## GaN (0001)/FeB₄ interface
r2SCAN results
specific interfacial energy: 1.85 J/m²

## cubic Mo₃Si (100)/anti-Ruddlesden–Popper Ca₄Bi₂O (001)
r2SCAN+rVV10 results
shortest nearest-neighbour distance across the interface: 2.81 Å
interfacial dipole: 0.06 eV

## largely disordered PbTa electrode on a-ZrO₂, with 7 interfacial O atoms per nm²
r2SCAN results
remark: a learned potential made the glass; this method failed its lab check
Φ_m,eff: 4.217 eV

## PtS₂ monolayer supported on Hf (10-10)
r2SCAN+rVV10 results
remark: the sheet didn't stay whole
unrelaxed work of adhesion: 7.656 J/m²
interlayer spacing at the contact: 1.088 Å
WF of the contact: 3.969 eV
shift of the vacuum level caused by the 2D overlayer: 1.699 eV

## junction between KNbO₃ and CaHf₀.₅Ti₀.₅O₃, (001) orientation, at the in-plane lattice constant of NdScO₃
a dielectric-dependent hybrid+SOC results
remark: this method failed a lab check: barrier for electrons
conduction-band edge of CaHf₀.₅Ti₀.₅O₃ above that of KNbO₃: 1.572 eV

## VPt2 on AlN(10-10)
r2SCAN results
specific interfacial energy: 2.45 J/m²

## cubic FeRh (110)/L12 Ni₃Si (110)
r2SCAN+rVV10 results
interface separation energy: 4.54 J/m²
shortest nearest-neighbour distance across the interface: 2.33 Å
contact potential difference: 0.39 eV

## tetragonal AgInSe₂ (110)/tetragonal ZnSnAs₂ (110) heterojunction
r2SCAN+rVV10 with dielectric-dependent hybrid r2SCAN band edges results
remark: not checked against measurements
valence-band edge of AgInSe₂ above that of ZnSnAs₂: -0.63 eV
conduction-band edge of AgInSe₂ above that of ZnSnAs₂: -0.22 eV

## NbH2 on AlN(0001)
r2SCAN with HSE06 band edges results
remark: this method failed its lab check
n-type Schottky barrier height: 1.19 eV
p-type Schottky barrier height: 4.42 eV

## SnSe monolayer supported on Al (110)
r2SCAN+rVV10 results
remark: the sheet didn't stay whole
unrelaxed work of adhesion: 1.106 J/m²
interlayer spacing at the contact: 2.473 Å
WF of the contact: 4.079 eV
shift of the vacuum level caused by the 2D overlayer: -0.165 eV

## Pnma Sb2S3(100) on Pna21 ZnGeN2(010)
r2SCAN+rVV10 results
interface separation energy: 0.55 J/m²
shortest nearest-neighbour distance across the interface: 2.22 Å
interfacial dipole: -0.14 eV

## Fe₃Ti electrode on a-Al₂O₃
r2SCAN results
remark: a learned potential made the glass; this method failed a lab check: effective work function on HfO₂
Φ_m,eff: 4.112 eV

## tetragonal V₃B₂ (201)/γ-Bi₂MoO₆ (100)
r2SCAN+rVV10 results
shortest nearest-neighbour distance across the interface: 1.88 Å
interfacial dipole: -0.11 eV

## Y₂Si₂O₇ (111) (thortveitite type)/NiAl (110) interface
r2SCAN+rVV10 results
remark: this method failed its lab check
work of interfacial separation per unit area: 1.07 J/m²
W_adh (upper limit 2 × metal surface energy): 1.07 J/m²
equilibrium wetting angle θ_eq: 118 deg

## tetragonal Zr₃GeO₈ (001)/fcc Ni (100)
r2SCAN+rVV10 results
remark: an idealized interface; this method failed its lab check
ion-relaxed inverse interfacial capacitance C_i⁻¹: 0.6 m²/F
added EOT (electronic + ionic response): 0.2 Å

## ferroelectric orthorhombic HfO₂ (110)/cubic FeCo (110)
r2SCAN+rVV10 results
remark: this method missed its lab check
out-of-plane static dielectric constant of the film material (bulk value): 20.6
bulk high-frequency dielectric constant of the film material along the film normal: 4.78